Calculated properties

HSE06@PBE gives rhombohedral diindium trisulfide in R3̄m, #166 (biaxial ε∥ = +0.75%, (0001) plane) a computed minimum direct energy gap of 1.750 eV. Experimentally, unstrained In2S3 (β, I41/amd) has a smallest direct gap of 2.03 eV (300 K, optical).
rev-vdW-DF2 gives trigonal InBNAs in P3m1, #156 a crystallographic density Dx of 5.974 g/cm3, an average nearest-neighbor distance of 2.114 angstrom, an a of 2.973 angstrom, a unit-cell parameter c of 15.58 angstrom and a mean bond length between the As site and its 3 nearest neighbours of 2.034 angstrom.
DFT-LDA predicts that orthorhombic Ta₂Nb₃C₂N₃ in Amm2, #38 has a formation enthalpy of -1.21 eV/atom.
rigid-ion Morse (force field) predicts that Ruddlesden-Popper distrontium stannate in I4/mmm, #139 (biaxial ε∥ = -2%, (001) plane) has an E_strain of 9.325 meV/atom and an average in-plane stress (tensile positive) of -5.211 GPa.
r²SCAN predicts that monoclinic ordered AlSb₀.₂₅P₀.₂₅As₀.₅ in Pm, #6 (biaxial ε∥ = -3%, (001) plane) has a frequency of the lowest Γ-point optical mode (negative values denote imaginary frequencies) of 56.54 cm⁻¹.
RPBE predicts that rhombohedral Zr₃Mo₃GaSn in R3, #146 (3 GPa) has a mean density of states in a window of roughly ±0.2 eV centred on EF of 1.095 states/eV per atom.
GGA-PBEsol predicts that KYSn2O6 in Amm2 has a formation enthalpy of -2.17 eV/atom.
MACE-MPA-0 (machine-learned potential) predicts that orthorhombic WMn in Cmmm, #65 has a V/N of 14.0 Å3/atom.